DFT results

Crystal & Space group & Case & Theory & Remark & Result \\
\hline
Ca1 P1 Pt1 & No. 194 & - & DFT (PBEsol) & - & elastic constant C33 108.2 GPa; elastic constant C44 34.74 GPa; Poisson's ratio (Hill average) 0.329; longitudinal speed of sound in a polycrystal 4.514 km/s; transverse speed of sound in a polycrystal 2.281 km/s; elastic Debye temperature 282.5 K \\
HgPt3Al8 & Pm-3m & - & rev-vdW-DF2 & without LO-TO splitting & highest zone-center phonon frequency 325 cm⁻¹ \\
Mg2Cd2Se3S & P1 & - & r2SCAN meta-GGA & - & density 4.342 g/cm³; mean distance to the nearest neighbour 2.537 Å; lattice constant a 4.054 Å; lattice constant b 6.507 Å; lattice constant c 8.119 Å; mean distance from S to its 4 nearest neighbours 2.530 Å \\
Co2 In2 Sr1 & No. 139 & - & r²SCAN-L & - & density of states within about 0.2 eV of the Fermi level 0.482 states/eV per atom \\
NbVSi & P4/nmm & - & r2SCAN meta-GGA & - & density of states within about 0.2 eV of the Fermi level 0.508 states/eV per atom; Drude plasma energy (mean over directions) 4.131 eV; Drude plasma energy (in the basal plane) 4.103 eV; Drude plasma energy (along c) 4.187 eV; resistivity times mean free path, ρλ (mean over directions) 13.49 10⁻¹⁶ Ω m²; resistivity times mean free path, ρλ (in the basal plane) 13.93 10⁻¹⁶ Ω m² \\
InGa3P2Sb2 & P-4m2 & -2% biaxial strain in the (001) plane & PET-MAD-S 1.6 (machine-learned potential) & without LO-TO splitting & highest zone-center phonon frequency 341 cm⁻¹ \\
F4 H1 Li5 & No. 166 & +1% biaxial strain in the (0001) plane & PET-MAD-S 1.6 (machine-learned potential) & - & volume 8.1 Å³ per atom \\
NaPSe2 & R3m & - & r2SCAN meta-GGA & - & density 4.048 g/cm³; mean distance to the nearest neighbour 2.715 Å; lattice constant a 3.781 Å; lattice constant c 21.06 Å; mean distance from the P site to its 6 nearest neighbours 2.622 Å \\
TaNbAsP & Imm2 & - & PET-OMat-S (machine-learned potential) & - & shear modulus (Hill average) 100.1 GPa; Young's modulus (Hill average) 253.8 GPa; Poisson's ratio (Hill average) 0.267; longitudinal speed of sound in a polycrystal 5.804 km/s; transverse speed of sound in a polycrystal 3.273 km/s; elastic Debye temperature 422.7 K \\
ordered Ba$_{0.5}$Sr$_{0.5}$PbO$_2$ & No. 123 & - & HSE06 hybrid DFT & doubtful: the cell and its end members may not have kept one structure & energy of mixing from Ba3SrO4 and Pb3SrO4 in the Pm-3m structure -12.87 meV/atom \\
Ge1 Zr1 & No. 8 & at 3 GPa & DFT-LDA & - & density of states within about 0.2 eV of the Fermi level 0.519 states/eV per atom \\
full-Heusler VRu$_2$Si & - & at 10 GPa & HSE06 hybrid DFT & not the ground state & net magnetic moment 0.25 μB per atom \\
As3 Co4 P1 S3 Se1 & No. 146 & - & PBE0-1/3 & - & theoretical band gap 3.07 eV \\
Ga1 Ir2 V1 & No. 225 & - & r²SCAN+SOC & - & density of states within about 0.2 eV of the Fermi level 0.913 states/eV per atom; largest spin moment on one atom 1.622 μB; largest orbital moment on one atom, in size 0.037 μB \\
Se1 Sr6 Te5 & No. 12 & - & DFT (PBEsol) & - & transverse speed of sound in a polycrystal 2.154 km/s; elastic Debye temperature 217.5 K \\
TaB4 & P63/mmc & - & DFT (PBEsol) & - & volume 8.6 Å³ per atom \\